Simulation summary

amorphous HfO2 with 6.7 OH/nm², tetrakis(dimethylamido)hafnium adsorbed on a full inhibitor layer of hexanethiol (bound by HexSH + OH* → C6H13S* + H2O; 4.2 per nm²), less one molecule per cell,, 1.19 nm² slab cell, gas phase at 10 Pa / transition-state theory on HSE06-D3(BJ)//r2SCAN+rVV10 (remark: not checked against measurements; one patch of a glass that a learned potential made; the reference layer relaxed to a lower form; with estimated vibrations) / log10 of the equilibrium fractional coverage by the intact molecule at 250 °C, ignoring reactions -8.4
fluorine incorporated in place of oxygen in an amorphous InGaZnO4 network quenched at 270 kelvin per picosecond, in place of O that was bonded to Ga at 1.88 and 1.91 Å, Zn at 2.09 Å and In at 2.28 Å, Fermi energy at the conduction band edge, with respect to ½F2 and ½O2 / HISS (remark: a learned potential made the glass; not checked against measurements; one site in one model; may include the glass's own relaxation; the ion has left its site, so it's more like an interstitial near a neutral vacancy; includes a lasting rearrangement of the glass) / formation energy in charge state -1 0.48 eV
the gas-phase dissociation Rh(O)H → RhH + O / PBE0-D3(BJ)//ωB97X-D3(BJ) (remark: not checked against measurements) / dissociation energy at 0 K 3.61 eV
substitutional Be on the Ta site in amorphous Ta2N, site-averaged / PBEsol on r2SCAN geometries (remark: not checked against measurements; a learned potential made the glass; sites were chosen for an easy hop of the host's atom) / E_m into a neighbouring V_Ta 0.68 eV
amorphous 4:2:3 indium-gallium-zinc oxide, Ga atom (bonded to 4 O; 2.50 Å from the defect) at an O vacancy holding one H (charge -1; as H on metal; the missing O was bonded to 1 In, 1 Ga and 1 Zn; nearest metals Zn at 1.8 Å, In at 1.8 Å, In at 2.8 Å, In at 2.9 Å and Ga at 3.1 Å) / LAK on r2SCAN geometries (remark: such values missed their lab check; a learned potential made the glass; metals trap two of the electrons, and in HSE06 such forms are almost never as stable as charge +1; the sign means little, as η is near 1) / ⁷¹Ga NMR quadrupolar coupling parameter C_Q 14.7 MHz
stage-1 LiC6, r2SCAN-relaxed structure / LAK / mean Fermi velocity v_F 9.04 ×10⁵ m/s
amorphous ternary oxide containing gallium and zinc in a mole ratio of 2 to 1, O atom (bonded to 3 Ga; 3.16 Å from the defect) at an O vacancy holding two H (charge +2; as one H on metal and a hydroxyl; the missing O was bonded to 3 Ga; nearest metals Ga at 1.6 Å, Ga at 2.0 Å, Ga at 2.7 Å, Ga at 3.4 Å and Ga at 3.4 Å) / r2SCAN (remark: not checked against measurements; a learned potential made the glass; includes a lasting rearrangement of the glass; without the cell's charged background, about 0.2 eV higher per unit of positive charge; with the core hole its sign may differ) / initial-state O 1s binding energy relative to the average for oxygen in the defect-free film 0.75 eV / initial-state oxygen 1s core-electron binding energy minus that of the same atom without the defect -0.20 eV
V-for-S substitution in freestanding monolayer 2H-WS2 / HSE06 (remark: such sites, shapes and spins missed their lab check) / total spin magnetisation (q = +1) 2 μ_B / minimum V–S distance for defect charge +1 2.54 angstrom / Bader charge of the V atom in charge state +1 1.04 e / minimum V–W distance for defect charge 0 2.60 angstrom / Bader charge of the V atom in charge state 0 0.96 e / total spin magnetisation (q = -1) 2 μ_B
HCOOH adsorbed on Si(111), with one CH3 on each top Si atom, coverage 0.87 per nm², intact / r2SCAN+rVV10 / E_def(surface) 0.01 eV / adsorbate contribution to the deformation energy 0.00 eV / interaction energy (E_int) of the distorted fragments, adsorbate and surface -0.24 eV / nonlocal dispersion contribution to the adsorption energy -0.10 eV / ΔZPE_ads 0.02 eV / highest-frequency harmonic mode of the adsorbate 3592 cm-1
4H-silicon carbide in No. 186, titanium–vacancy defect pair (Ti_{Si}–V_{C}), on a hexagonal C lattice site and a quasi-cubic Si lattice site, total spin moment 1 μB in the +1 charge state and 0 μB in the 0 charge state / DD-r2SCAN (remark: the spin is unsure; a lower electronic state was found; such barriers missed their lab check, and real ones can be far lower) / Marcus-theory energy barrier to electron capture, initial charge +1 1.24 eV / height of the crossing point above the initial-state minimum in the configuration coordinate diagram, hole capture at q = 0 0.68 eV / activation barrier for capture of a hole at charge 0, Marcus model 0.62 eV
gas-phase ion-pair formation e⁻ + TiCp(NMe2) → Ti(NMe2)⁺ + Cp⁻ + e⁻ / B2GP-PLYP-D3(BJ)//ωB97X-D3(BJ) (remark: not checked against measurements; an electronic state is unsure) / minimum energy thermochemically required for the reaction at 0 K 8.50 eV
clean Cu(111), reaction RuCp2 → C10H9Ru* + H* (by C-H scission; RuCp2 = bis(cyclopentadienyl)ruthenium) at a full inhibitor layer of butanethiol (bound by BuSH → C4H9S* + ½ H2; 6.1 per nm²), 1.48 nm² slab cell, gas phase at 10 Pa / transition-state theory on r2SCAN+rVV10 (remark: not checked against measurements; a surface atom is drawn up, over an unknown barrier; from a constrained structure, not a true saddle; the final products' energy is unknown; with estimated vibrations) / log10 of net reaction events per site per second at 150 °C, disregarding competing reactions -52.0 / log10 of net reaction events per site per second at 250 °C, disregarding competing reactions -42.0 / log10 of net reaction events per site per second at 350 °C, disregarding competing reactions -35.2